DFT results

1. gas-phase dissociation Pt(CO)2(PMe3) → Pt(CO)(PMe3) + CO: B2GP-PLYP-D3(BJ)//ωB97X-D3(BJ) (remark: not checked against measurements) bond dissociation energy at 0 K 1.00 eV
2. amorphous indium gallium oxide with an atomic In:Ga ratio of 1:5, O atom (neighbours Ga at 1.84 Å (which has 4 O), Ga at 1.89 Å (4 O), Ga at 1.95 Å (5 O); 2.39 Å from the defect) at an O vacancy holding one H (charge +1; as H on metal; the missing O was bonded to 4 Ga; nearest metals Ga at 1.9 Å, Ga at 2.2 Å, Ga at 2.3 Å, Ga at 2.5 Å and Ga at 3.3 Å): HSE06 on r²SCAN geometries (remark: such values missed their lab check; a learned potential made the glass) NQCC C_Q for ¹⁷O 6.73 MHz, quadrupole asymmetry parameter η 0.42
3. alpha-cristobalite SiO2 (101) surface, single silanol coverage 4.9 /nm², reaction O-Fe(iPr-amd)* + H2O + H2O → O-Fe(OH)* + HiPr-amd + H2O (co-reactant's ligand exchange; following O-H* + Fe(iPr-amd)2 → O-Fe(iPr-amd)* + HiPr-amd; the grafted Fe is bonded to one O and one OH of the surface; iPr-amd = N,N'-diisopropylacetamidinato), 1.63 nm² cell: transition-state theory on rev-vdW-DF2//r²SCAN+rVV10 (remark: r2SCAN+rVV10 missed its lab check on barriers; the products lie above the transition state) log10 k (s⁻¹) for barrier crossing from the adsorbed state, 100 °C 11.6, log10 k (s⁻¹) for barrier crossing from the adsorbed state, 200 °C 11.6, log10 k (s⁻¹) for barrier crossing from the adsorbed state, 300 °C 11.6, log10 k (s⁻¹) for barrier crossing from the adsorbed state, 400 °C 11.7
4. wurtzite gallium nitride, complex formed by a S-on-N substitution and interstitial H, net spin 0 μB at charge +2 and 1 μB at charge +1: HISS (remark: one charge is never the lowest (negative U); the pair isn't bound at some charges; such values missed their lab check) Franck–Condon energy EFC in final charge state +2, from the ground-state geometry of initial charge state +1 1.02 eV, Huang–Rhys factor S for relaxation in charge state +2 from the geometry of charge state +1 28, effective vibrational energy ħΩ of the charge +2 state along the +2/+1 configuration coordinate 33 meV, effective vibrational energy ħΩ of the charge +1 state along the +2/+1 configuration coordinate 36 meV, emission linewidth at 0 K for hole capture by the +1 charge state 0.47 eV